Calculations on LaCoGa3 (space group I4mm) with r²SCAN yield a bulk resistivity at room temperature of 48 μΩ-cm.
With r2SCAN+D4, we obtain for AuGaSSe (space group R3m) a density of states within about 0.2 eV of the Fermi energy of 0.444 states/eV per atom.
Calculations on Mg6PtIn2 (space group P-62m) with vdW-DF-cx yield a mean atomic volume of 21 Å^3/atom.
With LC-ωPBE, we obtain for GaBP2 (space group P-4m2) a mean atomic volume of 15 Å^3/atom.